CrNbN₂ (space group Cm) by OFR2 (remark: doubtful: it includes the strain energy of another functional's geometry) => formation energy -1.1 eV/atom